Computed values

| compound | symmetry | functional | cell volume per atom [Å^3/atom] |
|---|---|---|---|
| monoclinic Ca4PBiBr2 | P2/m | LDA | 28 |
| orthorhombic CsRbLi4F6 | Cmmm | PET-MAD-S 1.6 (machine-learned potential) | 13 |